rhombohedral Ti2B (R-3m) / r2SCAN meta-GGA / volume: 14.2 Å³/atom